Simulation summary

CdAlInO4 (space group Imma, #74) / DFT-LDA / cell volume per atom: 11.8 A^3/atom
PbF2 (space group P42/mnm) / DFT-LDA (remark: doubtful: it includes the strain energy of another functional's geometry) / total energy relative to the CaF₂-type structure: 143.8 meV atom⁻¹
CdScAsSe (space group R3m) / r²SCAN / computed direct gap Eg,dir: 2.257 eV
MoO3 (space group Cc) / GGA-PBEsol / unit-cell edge length a: 9.312 Å / lattice parameter b: 5.372 Å / c: 5.441 Å / mass per unit volume: 4.298 g/cm^3 / average nearest-neighbor distance: 1.761 Å / conventional unit cell angle β: 125.2 deg; vs experiment: MoO3 (Pnma): density 4.69 g/cm³ (298 K)
SrYAuSe3 (space group Cmcm) / r²SCAN / hole effective mass mh* harmonically averaged over directions: 0.423 mₑ / maximum phonon frequency at Γ (simulation cell): 190.4 cm^-1
WMoSiGe3 (space group Cm, #8), uniaxial strain ε = +0.5% along [100] / MACE-MPA-0 (machine-learned potential) / lowest q = 0 optical phonon frequency ν_opt (minus sign if imaginary): 121.8 cm^-1
Mg7Se2Te5 (space group R3m, #160), [11-20]–[0001] shear strain: +5.4% / PET-OMAD-S (machine-learned potential) / strain energy: 2.835 meV atom⁻¹ / shear stress: 0.547 GPa
BaSrNi4 (space group Immm, #71) / DFT-LDA (remark: doubtful: it includes the strain energy of another functional's geometry) / enthalpy of formation: 0.07 eV per atom
Ti2InGa (space group P4/mmm, #123), fixed Ti2InAl cell / r²SCAN / basal-plane resistivity due to electron-phonon scattering at 300 K: 13.86 μΩ-cm / phonon-limited resistivity along the c axis at 300 K: 69.84 μΩ-cm / total EPC strength λ: 0.286 / electron mean free path λ (300 K): 7.353 nm
Ca3ZnO4 (space group Cmmm) / MACE-MPA-0 (machine-learned potential) / lowest q = 0 optical phonon frequency ν_opt (minus sign if imaginary): -59.80 cm^-1
HfTaNbC2 (space group Imm2), +1% biaxial strain in the (001) plane / r²SCAN / unit-cell edge length a: 3.249 Å / lattice parameter b: 4.396 Å / c: 9.779 Å / mass per unit volume: 11.33 g/cm^3 / average nearest-neighbor distance: 2.204 Å / d_min(Ta–first shell): 2.175 Å
HfNbMo2 (space group P4/mmm, #123) / r²SCAN / electrical resistivity at 300 K: 16.1 μΩ-cm
magnesium telluride (space group P-3m1, #164) / DD-RSH-CAM / computed energy band gap: 3.05 eV; vs experiment: MgTe (phase not stated): band gap 3.5 eV (approximate value)
MgCd3Te4 (space group P3m1, #156) / DFT-LDA / computed direct gap Eg,dir: 0.913 eV
PbGe3Si2N8 (space group R3m, #160) / PET-OMat-S (machine-learned potential) / c44: 111.4 GPa / Poisson's ratio from the Hill-averaged bulk and shear moduli: 0.236 / speed of sound (longitudinal, polycrystalline): 7.685 km/s / transverse elastic wave velocity in the polycrystal: 4.514 km/s / θD from elastic constants: 680.4 K
GaSc2Al3N6 (space group P3m1, #156) / PET-OMAD-S (machine-learned potential) / modulus of rigidity (Hill average): 160.0 GPa / Hill Young's modulus EH: 387.9 GPa / c11: 471.9 GPa / c12: 119.6 GPa / c13: 77.08 GPa / c33: 530.5 GPa
PbCdSn2Se4 (space group C2/m, #12), -1.5% biaxial strain parallel to (010) / r²SCAN+rVV10 / strain energy: 3.545 meV atom⁻¹ / average in-plane stress (tensile positive): -1.467 GPa
CaYIr2 (space group P4/mmm, #123) / RPA@r²SCAN / enthalpy of formation: -0.45 eV per atom
BaPtSn2Si (space group I4mm, #107) / HSE / density of electronic states g(E) within roughly 0.2 eV on either side of the Fermi level: 0.253 states/eV per atom
CH4 (space group I-43m), at 2 GPa / r²SCAN+D4 (remark: doubtful: the pseudopotential, basis or grid may have caused an error) / cell volume per atom: 7.2 A^3/atom
Cs2Na2OAt2 (space group I4/mmm) / PET-MAD-S 1.6+D3(BJ) (machine-learned potential) / c11: 20.93 GPa / c12: 20.85 GPa / c13: 2.90 GPa / c33: 25.62 GPa / c44: 3.14 GPa
ZrSn2O6 (space group P-31m, #162) / PET-MAD-S 1.6 (machine-learned potential) (remark: without LO-TO splitting) / maximum zone-center phonon frequency (no LO-TO splitting): 721 cm^-1
Ta2Zr2Ru (space group I4/mmm, #139) / MACE-MPA-0 (machine-learned potential) / lowest q = 0 optical phonon frequency ν_opt (minus sign if imaginary): 70.22 cm^-1
SnGe (space group Pmna, #53), uniaxial strain ε = +2% along [010] / HSEsol / computed energy band gap: 0.00 eV